{"compound": "TaNb2CrN2", "space_group": "P4/nmm", "system": "(100) surface, 4.6 Å film", "method": "HSE06", "computed energy band gap [eV]": 0.00}
{"compound": "As₄Te₃", "space_group": "C2/m, monoclinic", "method": "MN15", "computed energy band gap [eV]": 0.86}
{"compound": "CdInPS", "space_group": "R3m, rhombohedral", "system": "(11-20)-oriented surface, film 6.2 angstroms in thickness", "method": "HSE06", "computed energy band gap [eV]": 2.22}
{"compound": "TeSe2", "space_group": "C2/m", "system": "sheet, 3 layers", "method": "LDA", "computed energy band gap [eV]": 0.60}
{"compound": "HfSn₂S₂Se₄", "space_group": "C2/m, monoclinic", "method": "HLE17", "computed energy band gap [eV]": 0.61}
{"compound": "ordered Rb₀.₅Na₀.₅HgBr₃", "space_group": "R-3, rhombohedral", "system": "(11-20)-oriented surface, film 10.7 angstroms in thickness", "method": "r2SCAN", "computed energy band gap [eV]": 3.05}
{"compound": "Ag6Cu", "space_group": "R-3", "system": "(11-20) surface, 7.5 Å film", "method": "HSE06", "computed energy band gap [eV]": 0.00}
{"compound": "SrTa₂O₆", "system": "(010)-oriented slab, approximately 8 Å thick, indexed in the ordered unit cell, with V on the outermost Ta sites", "method": "r2SCAN", "computed energy band gap [eV]": 2.91}